In4Te2SeS in P3m1
functional: PBE+D3(BJ)
lattice parameter a: 4.138 angstrom
c-axis length: 16.74 angstrom
ρ_calc: 5.523 g/cm³
mean nearest-neighbour (NN) spacing: 2.719 angstrom
shortest Te–X distance (X in the first shell): 2.807 angstrom
longest Te bond length in the first coordination shell: 2.811 angstrom